Simulation summary

[r2SCAN+SOC] AuIn2 in Fm-3m: enthalpy of formation = -0.3 eV per atom [observed: formation enthalpy -18 kcal/mol (298.15 K)]
[SevenNet-0+D3(BJ) (machine-learned potential)] AuGaSe2 in Pna2_1, #33: enthalpy of formation = -0.3 eV per atom
[DFT (PBEsol)] NbMoC2 in P-62m, #189: enthalpy of formation = -0.2 eV per atom
[PET-OMAD-S (machine-learned potential)] Hf3Sc3Au8 in Amm2, #38: enthalpy of formation = -0.7 eV per atom